First-principles data

InGaZnO₄ (space group R3m) doped with 1.4×10²¹ cm⁻³ V on 11.1% of the Zn sites, crystal with Ga and Zn in separate layers, periodic array of neutral dopants, at the undoped r2SCAN lattice, no spin-orbit coupling / LAK on r2SCAN geometries (remark: not checked against measurements) / mean energy of the minority-spin V d level in the conduction band relative to the VBM 5.42 eV / minimum energy of the minority-spin V d band within the conduction band, measured from the valence-band edge 5.16 eV / highest energy of the minority-spin V d-like states in the conduction band above the top of the valence band 5.75 eV / occupation of the minority-spin V d state in the CB 0.0 % / percentage of the minority-spin V d level in the conduction band residing on the V atom 61 %